Calculated properties

We ran DFT-PBE on Na₄CoSn₂ in C2/m, No. 12 and found that its highest spin magnetic moment among all atomic sites is 1.470 μ_B.
We ran MACE-MPA-0+D3(BJ) (machine-learned potential) on BaSrOTe in P4/mmm, No. 123 and found that its Hill shear modulus is 27.60 GPa, its Hill-averaged Young's modulus is 67.64 GPa, its c11 is 87.63 GPa, its c12 is 33.57 GPa, its c13 is 10.32 GPa and its c33 is 87.95 GPa.
When Li₂NiP₂O₇ in Imma, No. 74 is calculated with PET-OMat-S (machine-learned potential), the Hill shear modulus is 19.00 GPa, the Hill-averaged Young's modulus is 47.24 GPa, the ν_H is 0.243, the polycrystalline longitudinal sound velocity is 4.583 km s⁻¹, the polycrystalline transverse sound velocity is 2.670 km s⁻¹ and the Θ_D (elastic) is 377.0 K.
We ran SCAN on MnMoP₂ in P6̄m2, No. 187 (at 3 GPa) and found that its calculated energy band gap is 0.00 eV.